1. F-43m GaSb containing 5.5×10²⁰ cm⁻³ of Sc_Ga defects (3.12% of Ga sites), regular array of uncharged dopant atoms, r2SCAN+rVV10-optimized cell of the undoped host, spin-orbit effects omitted: TASK on r²SCAN geometries (remark: not checked against measurements) theoretical band gap E_g of the undoped host 0.891 eV, theoretical E_g between filled and empty bands (doped supercell, sampled k-points) 1.002 eV
2. F-43m AlSb containing 2.7×10²⁰ cm⁻³ of Ge_Sb defects (1.56% of Sb sites), regular array of uncharged dopant atoms, r2SCAN+rVV10-optimized cell of the undoped host, spin-orbit effects omitted: TASK on r²SCAN geometries (remark: not checked against measurements) theoretical band gap E_g of the undoped host 2.083 eV
3. HfS2 (P-3m1) with P on 5.56% of the S sites (1.7×10²¹ cm⁻³), neutral dopants periodically arranged in the layered bulk, cell fixed to the undoped r2SCAN+rVV10 one, spin-orbit interaction omitted: HSE06 on r²SCAN+rVV10 geometries (remark: not checked against measurements) theoretical band gap E_g of the undoped host 1.851 eV, theoretical E_g between filled and empty bands (doped supercell, sampled k-points) 0.427 eV
4. F-43m SiGe containing 7.3×10²⁰ cm⁻³ of Cd_Si defects (3.12% of Si sites), ordered alloy, neutral dopants in a periodic supercell, undoped r2SCAN lattice parameters, without SOC: HSE06 on r²SCAN geometries (remark: not checked against measurements) theoretical band gap E_g of the undoped host 1.091 eV
5. AlN (P63mc) with C on 2.78% of the Al sites (1.3×10²¹ cm⁻³), periodic array of neutral dopants, at the undoped r2SCAN lattice, site symmetry m, no spin-orbit coupling: TASK on r²SCAN geometries (remark: not checked against measurements) theoretical band gap E_g of the undoped host 5.876 eV
6. cubic SrTiO₃ (Pm-3m) containing 2.1×10²¹ cm⁻³ substitutional Hf on Ti sites (12.5% site fraction), periodic charge-neutral doping, pristine r2SCAN lattice constants, SOC not included: HSE06 on r²SCAN geometries (remark: not checked against measurements) theoretical band gap E_g of the undoped host 3.307 eV
7. GaN (P63mc) with F on 2.78% of the N sites (1.2×10²¹ cm⁻³), periodic array of neutral dopants, at the undoped r2SCAN lattice, site symmetry m, no spin-orbit coupling: TASK on r²SCAN geometries (remark: not checked against measurements) theoretical band gap E_g of the undoped host 2.987 eV
8. rutile-phase GeO₂ (space group P42/mnm) with 2.08% of the Ge atoms replaced by Mo (7.5×10²⁰ cm⁻³), periodic charge-neutral doping, pristine r2SCAN lattice constants, SOC not included: DFT-r2SCAN (remark: not checked against measurements) theoretical band gap E_g of the undoped host 2.453 eV